At the r2SCAN0 level, Ga4Al2PSb5 in P3m1 shows a mean atomic volume of 27.1 A^3/atom.
According to r2SCAN+SOC, Ag2Zn4AlSi in P-6m2 has a mean atomic volume of 16.5 A^3/atom.
At the DD-RSH-CAM level, CdGeTeO6 in P312 shows a calculated direct band gap of 6.061 eV.
At the r²SCAN level, Co4FeRu3 in Im-3m (remark: without LO-TO splitting) shows a highest phonon wavenumber at q = 0 (without LO–TO splitting) of 291 1/cm.
At the PET-OMAD-S (machine-learned potential) level, Au3In in Pmmn (at 6 GPa) (remark: without LO-TO splitting) shows a highest phonon wavenumber at q = 0 (without LO–TO splitting) of 176 1/cm.
According to rVV10, PH4Br in P4/nmm (+3% shear strain between [100] and [001]) (remark: without LO-TO splitting) has a highest phonon wavenumber at q = 0 (without LO–TO splitting) of 2380 1/cm.
At the PET-OMat-S (machine-learned potential) level, HgV2O6 in C2/m shows a bulk modulus B0 of 42 GPa.
At the N12 level, Be4Se3O in P-43m (-1% uniaxial strain along [110]) shows a static dielectric constant of 8.2.